triclinic NaHSe2 [P1] by r2SCAN shifted to the HSE06 gap → calculated onset above band gap 0.00 eV, onset of direct absorption at 10 per μm 2.19 eV, direct absorption at 589 nm 0.00 per μm, efficiency of an ideal solar cell 0.5 μm thick by direct absorption 20.3 %